DFT results

At the PET-OMAD-S (machine-learned potential) level, NbNaSe<sub>2</sub> (P6<sub>3</sub>/mmc, No. 194) shows an elastic constant C44 of 36.31 GPa, a Poisson's ratio (Hill average) of 0.249, a longitudinal speed of sound in a polycrystal of 4.521 km/s, a transverse speed of sound in a polycrystal of 2.613 km/s and an elastic Debye temperature of 318.1 K.

At the PET-OMat-S (machine-learned potential) level, GaTiSc<sub>2</sub>C (P4/mmm, No. 123) shows an elastic constant C44 of 84.67 GPa, a Poisson's ratio (Hill average) of 0.188, a longitudinal speed of sound in a polycrystal of 7.284 km/s, a transverse speed of sound in a polycrystal of 4.514 km/s and an elastic Debye temperature of 579.4 K.

According to PET-OMAD-S (machine-learned potential), Zn<sub>2</sub>YGe (P4/mmm, No. 123) has an elastic constant C44 of 51.24 GPa, a Poisson's ratio (Hill average) of 0.240, a longitudinal speed of sound in a polycrystal of 4.644 km/s, a transverse speed of sound in a polycrystal of 2.717 km/s and an elastic Debye temperature of 341.2 K.

According to MACE-MPA-0 (machine-learned potential), V<sub>2</sub>TaN<sub>3</sub> (P6<sub>3</sub>mc, No. 186) (remark: doubtful: it relaxed to a cell whose proportions differ from the given one's by over 8%) has an elastic constant C44 of 16.58 GPa, a Poisson's ratio (Hill average) of 0.470, a longitudinal speed of sound in a polycrystal of 5.209 km/s, a transverse speed of sound in a polycrystal of 1.237 km/s and an elastic Debye temperature of 188.3 K.

At the HSE06 level, ZnAuHfMg (F-43m, No. 216) shows an elastic constant C44 of 69.58 GPa, a Poisson's ratio (Hill average) of 0.314, a longitudinal speed of sound in a polycrystal of 3.990 km/s, a transverse speed of sound in a polycrystal of 2.079 km/s and an elastic Debye temperature of 264.2 K.

According to HSE06, ZrRhCoAl (F-43m) (remark: not the ground state) has an elastic constant C44 of 94.30 GPa, a largest spin moment on one atom of 1.597 μB, a Poisson's ratio (Hill average) of 0.290, a longitudinal speed of sound in a polycrystal of 5.941 km/s, a transverse speed of sound in a polycrystal of 3.232 km/s and an elastic Debye temperature of 434.6 K.

At the MACE-MPA-0 (machine-learned potential) level, RuVMoC (P-3m1, No. 164) shows an elastic constant C44 of 59.37 GPa, a Poisson's ratio (Hill average) of 0.335, a longitudinal speed of sound in a polycrystal of 5.811 km/s, a transverse speed of sound in a polycrystal of 2.897 km/s and an elastic Debye temperature of 420.1 K.

According to PET-MAD-S 1.6 (machine-learned potential), HfNbCSn (P-6m2, No. 187) has an elastic constant C44 of 98.36 GPa, a Poisson's ratio (Hill average) of 0.254, a longitudinal speed of sound in a polycrystal of 4.820 km/s, a transverse speed of sound in a polycrystal of 2.769 km/s and an elastic Debye temperature of 359.1 K.

At the PET-MAD-S 1.6 (machine-learned potential) level, Cs<sub>2</sub>SI<sub>4</sub>Br<sub>2</sub> (I4/mmm, No. 139) shows an elastic constant C44 of 7.39 GPa, a highest zone-centre vibration of the computed cell of 273.3 cm⁻¹, a Poisson's ratio (Hill average) of 0.264, a longitudinal speed of sound in a polycrystal of 2.069 km/s, a transverse speed of sound in a polycrystal of 1.171 km/s and an elastic Debye temperature of 113.7 K.

According to GFN1-xTB (tight binding), Ga<sub>5</sub>InBAs<sub>7</sub> (R3m, No. 160) has an elastic constant C44 of 25.72 GPa, a Poisson's ratio (Hill average) of 0.324, a Vickers hardness (empirical estimate) of 3.940 GPa, a longitudinal speed of sound in a polycrystal of 4.369 km/s, a transverse speed of sound in a polycrystal of 2.229 km/s and an elastic Debye temperature of 263.1 K.

According to PET-MAD-S 1.6+D3(BJ) (machine-learned potential), Cs<sub>3</sub>SbS<sub>3</sub> (R3m, No. 160) has an elastic constant C44 of 10.03 GPa, a Poisson's ratio (Hill average) of 0.304, a longitudinal speed of sound in a polycrystal of 2.470 km/s, a transverse speed of sound in a polycrystal of 1.310 km/s and an elastic Debye temperature of 131.7 K.

At the SevenNet-0 (machine-learned potential) level, PbLi<sub>2</sub>F<sub>6</sub> (P-31m, No. 162) shows an elastic constant C44 of 27.98 GPa, a Poisson's ratio (Hill average) of 0.252, a longitudinal speed of sound in a polycrystal of 3.785 km/s, a transverse speed of sound in a polycrystal of 2.179 km/s and an elastic Debye temperature of 314.1 K.